Formula & System & Functional & Remark & Result \\
\hline
β-Si3N4(0001) surface with OH and NH densities of 6.0 and 6.0 nm⁻², respectively & reaction O-H* + Ru(EtCp)(dmpd) → O-Ru(dmpd)* + EtCpH (Ru(EtCp)(dmpd) = (2,4-dimethylpentadienyl)(ethylcyclopentadienyl)ruthenium), lateral cell area: 1.50 nm² & ωB97M-V//r²SCAN+rVV10 & not checked against measurements; the slab has a lower form & reaction energy (from the separated reactants to the adsorbed products) 0.44 eV; reaction energy (from the separated reactants to the separated products) 1.65 eV; desorption energy of the gaseous product 1.21 eV \\
reaction Ti(N(CH3)2)Cl2* → Ti(N(CH3)2)Cl* + Cl* on Al-terminated Al3Ti(110) & - & r²SCAN+rVV10//rev-vdW-DF2 & this method puts whole depositions too far uphill; may include the slab's own magnetism; the program warned about an electronic state & reaction energy (each species adsorbed separately) 0.26 eV \\
fluorinated (0001)-oriented alpha-phase Al2O3, fluorine areal density 15.3×10¹⁴ cm⁻² & ligand transfer F* + AlCl(CH3)2 → Cl* + AlF(CH3)2, which hands Cl to a top Al atom (originally bonded to 3 O and 3 F), lateral cell area of 1.37 nm² & ωB97M-V//r²SCAN+rVV10 & not checked against measurements; a surface atom is also pulled from its site; the product has a lower form & reaction energy (from the separated reactants to the separated products) 2.53 eV; desorption energy of the gaseous product 1.91 eV \\
elementary step CH3CHCHC* → CH3CCHC* + H* on the Si-terminated (210) surface of HfSi (cell with b < c < a) & - & rev-vdW-DF2 & not checked against measurements & reaction energy (each species adsorbed separately) 0.05 eV \\
bare Al(111) & etch step XeF2(g) → F (on 1 Al) + XeF (on 1 Al) (XeF2 breaking its Xe-F bond), 1.10 nm² cell & r²SCAN+rVV10 & not checked against measurements & reaction energy (from the separated reactants to the product) -3.27 eV \\
the reaction Ti(N(CH3)2)2Cl2* + Al(N(CH3)2)2* → Al(N(CH3)2)2Cl* + Ti(N(CH3)2)2Cl* on Al-terminated γ-TiAl(110) & - & rev-vdW-DF2 & this method puts whole depositions too far uphill & reaction energy (each species adsorbed separately) -0.07 eV \\
surface reaction WBr5(ads) + AlH3(ads) → AlH3Br(ads) + WBr4(ads) on W(110) & - & RPBE//rev-vdW-DF2 & this method puts whole depositions too far uphill & reaction energy (each species adsorbed separately) -1.04 eV \\
amorphous SiO2 with 4.1 OH per nm² & reaction O-H* + (O)2Hf(C5H5)(NMe2)* → (O)3Hf(C5H5)* + HNMe2 (later ligand exchange; following O-H* + HfCp(NMe2)3 → O-Hf(C5H5)(NMe2)2* + HNMe2 and then O-H* + O-Hf(C5H5)(NMe2)2* → (O)2Hf(C5H5)(NMe2)* + HNMe2; the grafted Hf is bonded to two O of the surface), 1.45 nm² cell & ωB97M-V//r²SCAN+rVV10 & not checked against measurements; may be largely strain; one patch of a glass that a learned potential made & reaction energy (to the separated products) 0.15 eV; reaction energy (to the adsorbed products, before desorption) -1.22 eV; desorption energy of the gaseous product 1.37 eV \\
dissociation of adsorbed SiF2CH3 into adsorbed SiFCH3 and F on the Co/Si-terminated CoSi(100) surface & - & RPBE//rev-vdW-DF2 & not checked against measurements & reaction energy (each species adsorbed separately) 0.47 eV \\
Mo(110) + 0.9 O nm⁻² (terrace) & etch step *Mo + *O → MoO(g) (the Mo is an adatom, and takes O from the terrace), lateral cell area of 1.12 nm² & rev-vdW-DF2//r²SCAN+rVV10 & not checked against measurements; its electronic state is in doubt; the open-shell product is less sure & reaction energy (to the separated products) 6.78 eV; desorption energy of the gaseous product 6.35 eV \\
otherwise H-passivated Si(110) surface & reaction BH3(g) → BH2* + H* (dissociative adsorption) at two top atoms that surface each other across a trough (bare Si and bare Si), 1.25 nm² slab cell & ωB97M-V//r²SCAN+rVV10 & not checked against measurements & reaction energy (from the separated reactants to the product) -2.33 eV \\
pristine Ru(0001) & reaction C3H7O* → C3H6 + O* + H* at a full inhibitor layer of isopropanol (bound by iPrOH → C3H7O* + ½ H2; 3.8 per nm²), lateral cell area: 1.57 nm² & optB88-vdW//r²SCAN+rVV10 & r2SCAN+rVV10 missed its lab check on layers' densities and losses; other bonds change too; the products may lie far above their lowest places & reaction energy (to the adsorbed products) 0.05 eV \\
CH3I(ads) → CH3(ads) + I(ads) on the Ni(111) surface & - & rev-vdW-DF2 & not checked against measurements & reaction energy (each species adsorbed separately) -1.48 eV \\
SiClCH3(ads) → SiCH3(ads) + Cl(ads) on the Co(0001) surface & - & RPBE//rev-vdW-DF2 & not checked against measurements & reaction energy (each species adsorbed separately) -0.42 eV \\
reaction Ti(N(CH3)2)2(NH)Cl2* → Ti(N(CH3)2)2Cl2* + NH* on N/Ti-terminated TiN(100) & - & rev-vdW-DF2 & this method puts whole depositions too far uphill & reaction energy (each species adsorbed separately) 0.99 eV \\
fragmentation of adsorbed SiClCH3 into CH3 and SiCl adspecies on Si-terminated Mo3Si(110) & - & r²SCAN+rVV10//rev-vdW-DF2 & not checked against measurements & reaction energy (each species adsorbed separately) 0.24 eV \\
H-precovered Ge0.875Sn0.125(001)-(2×1), reaction site excepted, under −1.9% epitaxial strain to match Ge & reaction Cl* + H* → HCl(g) (recombinative desorption) at the two atoms of one dimer (Ge-Cl and Ge-H), 2.56 nm² slab cell & rev-vdW-DF2//r²SCAN+rVV10 & not checked against measurements; one random arrangement of the alloy & reaction energy (to the separated products) 1.55 eV; reaction energy (to the adsorbed products, before desorption) 1.39 eV; desorption energy of the gaseous product 0.16 eV \\
otherwise H-terminated GaN(0001) & reaction NH2* + H* → NH3(g) (recombinative desorption) at two neighbouring top atoms (Sc-NH2 and Ga-H), 3/4 ML H, 1.05 nm² supercell & HSE06-D3(BJ)//r²SCAN+rVV10 & not checked against measurements; the surface rearranged as it relaxed & reaction energy (to the separated products) 3.20 eV; reaction energy (to the adsorbed products, before desorption) 1.61 eV; desorption energy of the gaseous product 1.60 eV \\
the reaction Al(acac)I2* → Al(acac)I* + I* on Al/Rh-terminated RhAl(110) & acac: acetylacetonate & RPBE//rev-vdW-DF2 & this method puts whole depositions too far uphill; an adsorbate has partly split; a pose with a barely broken bond is lower & reaction energy (each species adsorbed separately) 0.01 eV \\
pristine Cu(111) & reaction [C4H10O3P]* + MoO2Cl2 → Cl* + [C4H10O3P]MoO2Cl* at a full inhibitor layer of butylphosphonic acid (bound by BuPO3H2 → PC4H10O3* + ½ H2; 5.4 per nm²), lateral cell area: 1.48 nm² & r²SCAN+rVV10 & not checked against measurements; a chelated product may be lower & reaction energy (from the separated reactants to the adsorbed products) -0.36 eV \\
amorphous HfO2 with 6.7 OH/nm² & reaction O-H* + HfCl4 → O-HfCl3* + HCl at a full inhibitor layer of pyrrole (bound by pyrrole + OH* → C4H4N* + H2O; 3.3 per nm²), lateral cell area: 1.19 nm² & r²SCAN+rVV10 & not checked against measurements; one patch of a glass that a learned potential made & reaction energy (from the separated reactants to the separated products) -0.24 eV \\
reaction HBr* + O* → OH* + Br* on Si-terminated tetragonal MoSi2(112) & - & r²SCAN+rVV10//rev-vdW-DF2 & not checked against measurements & reaction energy (each species adsorbed separately) -1.93 eV \\
splitting of surface-bound ZnF into adsorbed zinc and fluorine atoms on Rh(111) & - & r²SCAN+rVV10//rev-vdW-DF2 & this method puts whole depositions too far uphill; the slab's lower magnetic state isn't used & reaction energy (each species adsorbed separately) 0.55 eV \\
(CH3)3CNH2(ads) → CH3C(CH2)(CH3)NH2(ads) + H(ads) on the Ir(111) surface & - & RPBE//rev-vdW-DF2 & not checked against measurements & reaction energy (each species adsorbed separately) 0.06 eV \\